{"formula": "amorphous InGaZnO4 with a low mass density of 5.24 g cm⁻³", "case": "O atom (bonded to 2 In, 1 Ga and 1 Zn; 2.90 Å from the defect) at an O vacancy holding two H (charge +2; as one H on metal and a hydroxyl; the missing O was bonded to 2 In and 2 Zn; nearest metals In at 2.0 Å, In at 2.2 Å, Zn at 2.2 Å, Zn at 2.3 Å and Ga at 3.4 Å)", "xc": "HSE06 on r2SCAN geometries", "remark": "such values missed their lab check; a learned potential made the glass", "¹⁷O quadrupole coupling constant (C_Q) [MHz]": 1.89}